Computed values

HSEsol gives monoclinic Ba2Cd2As3 in C2/m, #12 a net moment of 0.00 μB per atom. hybrid DFT (HSE06) predicts that trigonal ScAlN2 in P3m1, #156 has an energy of formation of -1.57 eV per atom.